Cl substituting for Si at the coincidence interface of Si-terminated NiSi2(111) with N-terminated TiN(111), one solute atom per 0.88 nm², matched at 7:12 surface cells, rotated by 10.9°, TiN strained by -2.8% and -2.8% | RPBE (remark: not checked against measurements; an idealized interface, with no sites tried inside the TiN; the solute relaxes over 1 Å off that site) | solute segregation energy to the energetically preferred site from a substitutional site in bulk NiSi2 (negative if bound) -1.59 eV